Computed values

DFT (LDA) predicts that molybdenum at the germanium position (Mo_Ge) in chalcopyrite MgGeAs2 (substitution level 1/8) (remark: doubtful: it includes the strain energy of another functional's geometry) has a substitutional energy of 1.84 eV.
DFT (LDA) predicts that boron at the germanium position (B_Ge) (site 3 of 4) in a sheet of ordered GeS0.25Se0.75 (substitution level 1/16) (remark: doubtful) has a net spin magnetic moment per cell of 0.382 μ_B and a largest atomic spin magnetic moment of 0.021 μ_B.
DFT-HSE06 gives a neutral Ge vacancy in Sr3Al2SnGe [Imm2] (35-atom cell) a density of states N(E) averaged over approximately EF ± 0.4 eV of 0.303 states/eV per atom.
HSEsol predicts that the Zr-Ti-In compound ZrTi2In5 [I4/mmm, no. 139] has a theoretical bandgap energy of 0.00 eV.
DFT-HSE06 gives a neutral rhodium vacancy (V_Rh) in rhodium palladium oxide (RhPdO2) [R-3m, no. 166] (28-atom cell, μi = μi(pure element)) (remark: doubtful: it includes the strain energy of another functional's geometry) an energy of formation of 4.46 eV.
r²SCAN+SOC gives a neutral sulfur vacancy (V_S) (next to 3 Sn) in Sn3WS4Se4 [R3m, no. 160] (48-atom cell, μi = μi(pure element)) (remark: doubtful: it includes the strain energy of another functional's geometry) an energy of formation of -0.09 eV.
HISS gives aluminum at the tantalum position (Al_Ta) in AlB2-type TaB2 [P6/mmm, no. 191] (x_Al = 5.56%) a density of states N(E) averaged over approximately EF ± 0.4 eV of 0.260 states/eV per atom.
DFT-PBEsol gives the (100) surface of MgCdZn2O4 [I-4m2] (4.4 Å film) a VBM depth below vacuum of 4.66 eV.
DFT-PBEsol predicts that gold at the cadmium position (Au_Cd) (site 1 of 4) in Zn2Cd4S5Se [P3m1, no. 156] (substitution level 1/12) has a substitutional energy of 1.75 eV.
r²SCAN0 predicts that a neutral niobium-on-magnesium antisite (Nb_Mg) in magnesium niobium sulfide (MgNb2S4) [Pnnm, no. 58] (supercell of 28 atoms) (remark: doubtful: a missing or small moment may come from starting with too little spin, or none) has a theoretical largest energy gap near the Fermi level of 1.379 eV, a theoretical occupied-unoccupied gap of 1.379 eV, a net spin magnetic moment per cell of 1 μ_B and a largest atomic spin magnetic moment of 0.656 μ_B.
DFT-PBEsol gives the (11-20) surface of LiCrSe2 [R-3m] (3.7 Å film) a theoretical bandgap energy of 0.00 eV.
DFT-r2SCAN gives the (110) surface of MgScRhPd [F-43m] (4.5 Å film) (remark: doubtful) a workfunction of 3.92 eV.
DFT-PBEsol predicts that CdSn8 [I4/mmm] has a volume per atom of 25.8 Å³ per atom.
DFT-PBEsol gives the (010) face of ordered Mg0.25Cd0.75S0.75Se0.25 [Cm, no. 8] (10.3-Å-thick slab) a conduction band minimum below the vacuum level of 4.20 eV.
DFT-HSE06 predicts that strontium at the barium position (Sr_Ba) in barium oxide (BaO) [P4_2/mnm, no. 136] (substitution level 1/16) has a theoretical largest energy gap near the Fermi level of 2.910 eV and a theoretical occupied-unoccupied gap of 2.910 eV. Experiment gives undoped BaO (Fm-3m) a band gap of 4.2 eV (single crystal).
N12 gives the (001) face of lithium beryllium nitride (LiBeN) [P2_1/c, no. 14] (9.4-Å-thick slab) a surface formation energy of 2.53 J m⁻².
r²SCAN+D4 predicts that zinc at the aluminum position (Zn_Al) in calcium aluminum selenide (CaAl2Se4) [Cccm, no. 66] (substitution level 1/12) has a theoretical largest energy gap near the Fermi level of 3.292 eV and a theoretical occupied-unoccupied gap of 0.000 eV.
BEEF-vdW predicts that the (100) face of silver tin antimonide (AgSn5Sb4) [I4/mmm, no. 139] (12.0-Å-thick slab) has a workfunction of 4.63 eV.
PET-OMAD-S (machine-learned potential) predicts that lanthanum antimonide (La3Sb) [Pm-3m, no. 221] has a volume per atom of 29.7 Å³ per atom.
DFT-PBEsol gives the V-Fe-Ni-Zn compound V2Fe3NiZn6 [I4mm, no. 107] (remark: doubtful) a density of states N(E) averaged over approximately EF ± 0.4 eV of 0.745 states/eV per atom, a spin polarization around the Fermi energy of -31.95 %, a largest atomic spin magnetic moment of 2.416 μ_B and a mixing enthalpy with respect to P4/mmm VNi2Zn3 and P4/mmm VFe2Zn3 of 32.59 meV/atom.
DFT-PBEsol predicts that Ag2AlGaCl2Br6 [P1] has a ΔEf of -0.94 eV per atom.
HLE17 gives yttrium cobalt silicide (YCoSi) [P4/nmm, no. 129] a density of states N(E) averaged over approximately EF ± 0.4 eV of 0.945 states/eV per atom.
DFT-HSE06 predicts that the (100) face of magnesium hafnium oxide (Mg2HfO4) [C2/m, no. 12] (5.3-Å-thick slab) has a theoretical bandgap energy of 5.49 eV.
DFT-r2SCAN gives a neutral oxygen vacancy (V_O) (next to 1 Cr, 4 Mg and 1 Ni) in magnesium chromium nickel oxide (Mg6CrNiO8) [P4/mmm, no. 123] (supercell of 32 atoms) a density of states N(E) averaged over approximately EF ± 0.4 eV of 0.111 states/eV per atom, a spin polarization around the Fermi energy of -28.61 %, a net spin magnetic moment per cell of 10.11 μ_B and a largest atomic spin magnetic moment of 3.164 μ_B.